First-principles data

According to self-consistent phonons (a learned potential corrected by r²SCAN, on DFT's structure as the potential relaxed it when warm), tetragonal KAgC$_{2}$ (#123) has a SCPH lattice vibrational free energy at 300 K (r2SCAN-corrected machine-learned force field) of 13.1 meV per atom, a mean atomic volume at 300 K by SCPH with an r²SCAN-corrected machine-learned force field of 24.44 Å³/atom and an anharmonicity metric σ$_{A}$ (SCPH, T = 300 K, relaxed with an MLFF corrected to the r2SCAN level) of 0.31.